When a (110)-oriented surface of Au2ZrGa (space group Fm-3m) (slab: large) is calculated with RPBE, the RPBE Ead(CO) is -1.24 eV.
When Ba2SnTe3 (space group Pnma) is calculated with hybrid DFT (HSE06), the computed bandgap is 0.99 eV.
We ran DFT (r2SCAN) on a (10-10)-oriented surface of Zr2InN MAX phase (remark: on (10−10), with the saddle 0.43 eV below the gas) and found that its r2SCAN activation energy for H2O dissociation from the gas phase is 0.00 eV.
We ran DFT (r2SCAN) on Sr3GaGe3 (space group Imm2) and found that its ΔHf is -0.66 eV/atom.
We ran DFT (r2SCAN) on a (010)-oriented surface of NaHgGe (space group P21/c) and found that its workfunction is 3.59 eV.
We ran HSEsol on Ca3In2O6 (space group Pmc21) and found that its net spin moment is 0.00 μB/atom.
When Sc3InS6 (space group R3) is calculated with hybrid DFT (HSE06), the computed bandgap is 2.40 eV.
When a (011)-oriented surface of Zr2CuAs (space group P21/m) is calculated with DFT (r2SCAN), the specific surface energy is 1.75 J/m2.